Formula & Symmetry & System & Functional & Remark & Result \\
\hline
Ru7Co & Amm2 & -1% uniaxial strain along [001] & GFN1-xTB (tight binding) & - & total energy per atom referenced to zero strain 1.375 meV atom⁻¹; σ$_{uniaxial}$ (tensile > 0) -3.366 GPa \\
Cu$_3$Se$_2$Te & P3m1, #156 & +3% biaxial strain in the (0001) plane, other dimensions held & PET-OMat-S (machine-learned potential) & - & total energy per atom referenced to zero strain 14.97 meV atom⁻¹; average in-plane stress (σ$_{xx}$ + σ$_{yy}$)/2 (tensile > 0) 3.566 GPa \\
hexagonal-diamond germanium & - & +0.5% uniaxial strain along [11-20] & revPBE & - & total energy per atom referenced to zero strain 0.160 meV atom⁻¹; σ$_{uniaxial}$ (tensile > 0) 0.436 GPa \\
Ge3Si & C2/m & +3% uniaxial strain along [001] & r²SCAN & - & total energy per atom referenced to zero strain 8.837 meV atom⁻¹; σ$_{uniaxial}$ (tensile > 0) 4.239 GPa \\
CeSb (cerium antimonide) & Fm$\bar{3}$m, #225 & -1% biaxial strain in the (001) plane & SevenNet-0 (machine-learned potential) & - & total energy per atom referenced to zero strain 2.849 meV atom⁻¹; average in-plane stress (σ$_{xx}$ + σ$_{yy}$)/2 (tensile > 0) -1.422 GPa \\
wurtzite aluminum arsenide & - & +1.5% biaxial strain in the (0001) plane & GFN1-xTB (tight binding) & - & total energy per atom referenced to zero strain 4.095 meV atom⁻¹; average in-plane stress (σ$_{xx}$ + σ$_{yy}$)/2 (tensile > 0) 1.971 GPa \\
YNbO$_4$ (yttrium niobate) & I$\bar{4}$m2, #119 & +2.4% biaxial strain in the (100) plane, other dimensions held & GGA-PBEsol & - & total energy per atom referenced to zero strain 17.58 meV atom⁻¹; average in-plane stress (σ$_{xx}$ + σ$_{yy}$)/2 (tensile > 0) 7.953 GPa \\
orthorhombic perovskite SZO & Pnma, #62 & -1.5% uniaxial strain along [010] & GGA-PBEsol & - & total energy per atom referenced to zero strain 2.405 meV atom⁻¹; σ$_{uniaxial}$ (tensile > 0) -3.727 GPa \\
wurtzite AlN & P63mc & +1% uniaxial strain along [0001] & PET-MAD-S 1.6 (machine-learned potential) & - & total energy per atom referenced to zero strain 1.053 meV atom⁻¹; σ$_{uniaxial}$ (tensile > 0) 3.260 GPa \\
HfTi$_3$O$_8$ & C222, #21 & +1.5% uniaxial strain along [100] & SevenNet-l3i5 (machine-learned potential) & - & total energy per atom referenced to zero strain 1.189 meV atom⁻¹; σ$_{uniaxial}$ (tensile > 0) 2.079 GPa \\
RbLaAsCl & R3m, #160 & +1% biaxial strain in the (0001) plane & PBE+D3(BJ) & - & total energy per atom referenced to zero strain 1.238 meV atom⁻¹; average in-plane stress (σ$_{xx}$ + σ$_{yy}$)/2 (tensile > 0) 0.587 GPa \\
IrPtNi$_2$Si$_4$ & Pm, #6 & +2.4% biaxial strain in the (100) plane, other dimensions held & MACE-MPA-0 (machine-learned potential) & - & total energy per atom referenced to zero strain 16.67 meV atom⁻¹; average in-plane stress (σ$_{xx}$ + σ$_{yy}$)/2 (tensile > 0) 7.623 GPa \\
InGaAsSb & P3m1, #156 & +1% biaxial strain in the (0001) plane & PET-MAD-S 1.6 (machine-learned potential) & - & total energy per atom referenced to zero strain 1.748 meV atom⁻¹; average in-plane stress (σ$_{xx}$ + σ$_{yy}$)/2 (tensile > 0) 0.954 GPa \\
W$_2$MoSi$_6$ & C222, #21 & +1.5% uniaxial strain along [100] & PET-OMAD-S (machine-learned potential) & - & total energy per atom referenced to zero strain 3.100 meV atom⁻¹; σ$_{uniaxial}$ (tensile > 0) 4.917 GPa \\
SrCuNiAs2 & I-4m2 & +2.25% biaxial strain in the (110) plane, other dimensions held & PET-OMat-S (machine-learned potential) & - & total energy per atom referenced to zero strain 8.138 meV atom⁻¹; average in-plane stress (σ$_{xx}$ + σ$_{yy}$)/2 (tensile > 0) 2.952 GPa \\
In$_6$PtGe$_2$O$_9$ & Fm$\bar{3}$m, #225 & +1.5% biaxial strain in the (001) plane, other dimensions held & SevenNet-l3i5 (machine-learned potential) & - & total energy per atom referenced to zero strain 5.033 meV atom⁻¹; average in-plane stress (σ$_{xx}$ + σ$_{yy}$)/2 (tensile > 0) 3.498 GPa \\
ScIn2YN4 & P3m1 & +3% biaxial strain in the (11-20) plane & MACE-MPA-0+D3(BJ) (machine-learned potential) & - & total energy per atom referenced to zero strain 13.32 meV atom⁻¹; average in-plane stress (σ$_{xx}$ + σ$_{yy}$)/2 (tensile > 0) 4.725 GPa \\
GeS (germanium monosulfide) & R3m, #160 & -2% biaxial strain in the (0001) plane & DFT-LDA & - & total energy per atom referenced to zero strain 6.630 meV atom⁻¹; average in-plane stress (σ$_{xx}$ + σ$_{yy}$)/2 (tensile > 0) -2.689 GPa \\
In$_3$GaSe$_4$ & P3m1, #156 & +1.8% shear strain between [1-100] and [0001] & PBE+D3(BJ) & - & total energy per atom referenced to zero strain 0.241 meV atom⁻¹; shear stress σ$_s$ 0.154 GPa \\
Tl2Ba2CuO6 & I4/mmm & -1% uniaxial strain along [001] & PET-OMAD-S (machine-learned potential) & - & total energy per atom referenced to zero strain 0.440 meV atom⁻¹; σ$_{uniaxial}$ (tensile > 0) -0.905 GPa \\
Sc2ZnSiO6 & P21/c & +0.75% shear strain between [100] and [010] & rigid-ion Morse (force field) & - & total energy per atom referenced to zero strain 0.174 meV atom⁻¹; shear stress σ$_s$ 0.727 GPa \\
RuRhCo2Al4 & Pmm2 & +1.5% uniaxial strain along [001], other dimensions held & MACE-MPA-0 (machine-learned potential) & - & total energy per atom referenced to zero strain 2.976 meV atom⁻¹; σ$_{uniaxial}$ (tensile > 0) 4.944 GPa \\
marcasite-type iron diselenide & Pnnm, #58 & -1.2% uniaxial strain along [010] & DFT-LDA & doubtful & total energy per atom referenced to zero strain 2.374 meV atom⁻¹; σ$_{uniaxial}$ (tensile > 0) -4.073 GPa \\
SrPbF4 & R-3m & +2% biaxial strain in the (0001) plane & MACE-MPA-0 (machine-learned potential) & - & total energy per atom referenced to zero strain 4.107 meV atom⁻¹; average in-plane stress (σ$_{xx}$ + σ$_{yy}$)/2 (tensile > 0) 1.834 GPa \\
B$_4$As$_3$Sb & Cm, #8 & -2% biaxial strain in the (001) plane & AM05 & - & total energy per atom referenced to zero strain 11.39 meV atom⁻¹; average in-plane stress (σ$_{xx}$ + σ$_{yy}$)/2 (tensile > 0) -6.421 GPa \\
SiGe & R3m & +1% biaxial strain in the (11-20) plane, other dimensions held & GFN1-xTB (tight binding) & - & total energy per atom referenced to zero strain 2.539 meV atom⁻¹; average in-plane stress (σ$_{xx}$ + σ$_{yy}$)/2 (tensile > 0) 1.719 GPa \\
NbP & I41md & +0.8% biaxial strain in the (001) plane & GGA-PBEsol & - & total energy per atom referenced to zero strain 2.368 meV atom⁻¹; average in-plane stress (σ$_{xx}$ + σ$_{yy}$)/2 (tensile > 0) 3.276 GPa \\
BaPbTi2O6 & Pmm2 & +3% shear strain between [001] and [010] & GGA-PBEsol & - & total energy per atom referenced to zero strain 2.929 meV atom⁻¹; shear stress σ$_s$ 2.512 GPa \\
cubic STO & Pm$\bar{3}$m, #221 & +1% uniaxial strain along [110] & PET-OMat-S+D3(BJ) (machine-learned potential) & - & total energy per atom referenced to zero strain 1.036 meV atom⁻¹; σ$_{uniaxial}$ (tensile > 0) 2.741 GPa \\
wurtzite cadmium selenide & P6$_3$mc, #186 & +0.75% biaxial strain in the (0001) plane & Stillinger-Weber (force field) & - & total energy per atom referenced to zero strain 1.080 meV atom⁻¹; average in-plane stress (σ$_{xx}$ + σ$_{yy}$)/2 (tensile > 0) 0.829 GPa \\
InAlN$_2$ & P3m1, #156 & +1.5% uniaxial strain along [0001] & GGA-PBE & - & total energy per atom referenced to zero strain 2.485 meV atom⁻¹; σ$_{uniaxial}$ (tensile > 0) 3.960 GPa \\
IrMoO5 & Amm2 & +0.8% biaxial strain in the (001) plane & GGA-PBEsol & - & total energy per atom referenced to zero strain 2.636 meV atom⁻¹; average in-plane stress (σ$_{xx}$ + σ$_{yy}$)/2 (tensile > 0) 4.340 GPa \\